First-principles data

α-cristobalite SiO2(101) with 4.9 single silanols per nm², reaction O-H* + Si2Cl6 → O-Si(SiCl3)Cl2* + HCl (first ligand exchange; SiCl3 = trichlorosilyl), 1.63 nm² cell
functional: ωB97M-V//r²SCAN+rVV10 with a CCSD(T) cluster correction
remark: not checked against measurements
adsorption energy of the reactant before it reacts (negative values mean binding): -0.65 eV
reaction energy from separated reactants to separated products: -0.69 eV
reaction energy from separated reactants to adsorbed products, before desorption: -0.84 eV
energy of desorption of the gaseous product: 0.14 eV

otherwise hydrogen-terminated Si(001) 2x1 surface with rebonded SB-type steps, reaction SiH3CH3(g) → SiH2CH3* + H* (dissociative adsorption) at two neighbouring rebonded atoms at a step's foot (bare Si and bare Si), 4.73 nm² supercell
functional: r²SCAN+rVV10
remark: not checked against measurements
adsorption energy of the reactant before it reacts (negative values mean binding): -0.31 eV
reaction energy from separated reactants to product: -2.54 eV